Simulation summary

Q: What does r2SCAN+rVV10 give for Fd-3m NdMg2(111) on Fm-3m Au(111)?
A: The interface separation energy is 2.86 J m⁻², the minimum distance across the interface d_min is 2.66 Å and the work function of NdMg2 minus that of Au is -1.95 eV.

Task: estimate the r2SCAN+rVV10 result for Ir2Si(001) on a V2GaC(0001) substrate.
Answer: interface separation energy 5.20 J m⁻², minimum distance across the interface d_min 2.35 Å and work function of Ir2Si minus that of V2GaC 0.141 eV

Q: What does r2SCAN+rVV10 give for Pnma Ni2Si(101) on Pn-3m Ag2O(110) (remark: this method failed a lab check: work of separation)?
A: The interface separation energy is 2.72 J m⁻².

Q: What does r2SCAN+rVV10 give for NaO(10-10) on a RbBr(110) substrate?
A: The interface separation energy is 0.495 J m⁻², the minimum distance across the interface d_min is 2.75 Å and the interface dipole Δ is -0.656 eV.

Q: What does r2SCAN+rVV10 give for Ag(111) on a TlErS2(0001) substrate (remark: this method failed a lab check: work of separation)?
A: The interface separation energy is 0.511 J m⁻².

Task: estimate the r2SCAN+rVV10 result for Al(100) on a GdTaO4(010) substrate (remark: this method failed a lab check: work of separation).
Answer: interface separation energy 0.644 J m⁻²

Task: estimate the r2SCAN+rVV10 result for KH(100) on a tetragonal PbTiO3(100) substrate.
Answer: interface separation energy 1.77 J m⁻², minimum distance across the interface d_min 1.95 Å and interface dipole Δ -2.06 eV

Q: What does r2SCAN+rVV10 give for CdCN2(11-20) on a XeF4(10-2) substrate?
A: The interface separation energy is 0.653 J m⁻², the minimum distance across the interface d_min is 2.08 Å and the interface dipole Δ is -1.90 eV.